With r²SCAN, we obtain for an ordered alloy with Cd substituting for 1 of 8 Al atoms in AlN [P6<sub>3</sub>mc] (B4 parent lattice, cell formula Al<sub>7</sub>CdN<sub>8</sub>, cell symmetry P3m1, total charge 0) an average cell edge a reduced to the host unit cell of 3.157 Å, an average c-axis length normalized to the host unit cell of 5.102 Å, a Cd magnetic moment of 0.09 μ_B and a misfit volume per Cd solute atom with respect to the pure host of 10.0 Å3.